Simulation summary

DFT-r2SCAN gives Mo solute atom at the [001] symmetric tilt Σ5 (210) grain boundary in face-centred cubic Ir (substitutional at an Ir site 1.2 Å from the GB plane, one solute per 0.83 nm²) (remark: this method missed its lab check) an E_seg relative to a substitutional site in bulk Ir (negative if bound) of 0.16 eV.